DFT results

When the gas-phase electron-impact dissociative ionization e + C3F8 → C2F5⁺ + CF3 + 2e (parent molecule: octafluoropropane) is calculated with ωB97M-V//ωB97X-D3(BJ), the E_th (thermochemical, 0 K) is 13.15 eV.
When the dissociative attachment of a free electron to SO2I2 (gas phase, products SOI2⁻ and O) is calculated with B2GP-PLYP-D3(BJ)//ωB97X-D3(BJ) (remark: not checked against measurements), the E_th (thermochemical, 0 K) is 1.07 eV.
We ran PBE0-D3(BJ) on r2SCAN+rVV10 geometries on one Kr atom in hydrogenated amorphous silicon carbide (SiC:H) with 42% H (modelled as Si40C44H60) (at one cell's lowest site, centred 2.27 Å from the nearest atom of the undisturbed glass, closest contact Kr to H 2.40 Å) (remark: not checked against measurements; the glass is a bond-switching model) and found that its solution energy (relative to the free gas, negative if bound) is 0.15 eV.
We ran vdW-DF2 on 3-hexyne adsorbed on bare TiN(100) (coverage 0.86 per nm², intact) (remark: the same calculation in r2SCAN+rVV10 missed its lab check; a bond of the surface opens) and found that its adsorption energy (negative if bound) is -0.64 eV.